Computed values

We ran WC on SnSi2CGe2 (Imm2, no. 44) and found that its volume per atom is 19.4 Å³ per atom.
We ran PET-MAD-S 1.6 (machine-learned potential) on Ga7P6As (Cm) and found that its arithmetic mean of the Voigt and Reuss shear moduli is 48.01 GPa, its polycrystalline Young's modulus (Hill) is 118.9 GPa, its polycrystalline Poisson's ratio ν (Hill average) is 0.238, its theoretical Vickers hardness (Hv, empirical model) is 7.249 GPa, its polycrystalline P-wave velocity is 5.686 km s⁻¹ and its polycrystalline transverse sound velocity is 3.334 km s⁻¹.